{"compound": "Zr(CH3O)2Cl2 + CH3OH → Zr(CH3O)3Cl + HCl (gas-phase protonolysis)", "method": "ωB97X-D3(BJ)", "Zr–Cl bond distance (reacting bond, first reactant) [Å]": 2.37, "Mayer bond order of the first reactant's reacting zirconium–chlorine bond": 0.97, "Zr Hirshfeld charge (first reactant) [e]": 0.75, "r(H-O) for the reacting bond of reactant 2 [Å]": 0.96, "Mayer bond index for the H-O bond that reacts in the second reactant": 0.98}